Simulation summary

[r2SCAN+rVV10] m = 4 monophosphate tungsten bronze W₂O₈P: B0 = 72 GPa
[r2SCAN meta-GGA] ordered CdSe₀.₂S₀.₈ in I-4m2: optical dielectric constant calculated with r2SCAN = 5.70
[r2SCAN meta-GGA] η-Ni₃Ti in P6₃/mmc, rich: Ni: surface energy of the most stable facet and termination in the Ni-rich limit = 2.39 J m-2, Φ (lowest-energy face, lowest-energy termination, Ni-rich limit) = 5.07 eV
[r2SCAN+rVV10] Al₂ScB₆ in P6/mmm: shear modulus G = 151 GPa, E = 362 GPa
[DFT (PBEsol)] gamma-brass (Zn₈Cu₅): magnetic moment = 0.0 Bohr magnetons per atom
[r2SCAN meta-GGA] Al₂Fe₃Y in Cmmm: √⟨v_F²⟩ = 4.98 10⁵ m/s, Drude plasma frequency for E ∥ a = 4.46 eV, ωp (E ∥ b) = 4.08 eV, Drude plasma frequency for E ∥ c = 4.73 eV
[derived from HSE06, and from the study of doping limits (r2SCAN, against HSE06's band edges)] Ga₂Sr₃P₄ in C2/c: width of the Fermi-level window between the doping limits = 1.96 eV
[r2SCAN meta-GGA] CoMn₂B₂ in Cmmm: minimum swap energy ΔE_swap over pairs of unlike atoms = 1.53 eV
[r2SCAN meta-GGA] Pd₆FeTa in P4/mmm, (110) face: E_surf = 2.1 J m-2
[r2SCAN meta-GGA] Sn₄RhNi in P4/mmm, (100) face, no spin: E_surf = 0.8 J m-2
[r2SCAN meta-GGA] hafnium diarsenide in Pnma, Bᵢ center: binding energy of an extra boron atom to the host lattice = -2.40 eV, lattice volume expansion due to a single boron interstitial = 14.3 Å^3, change in total cell magnetisation on addition of one boron atom = 0.00 μB
[r2SCAN meta-GGA] InBe₂Zr₂ in P4/mbm, (301) face: work function Φ = 3.8 eV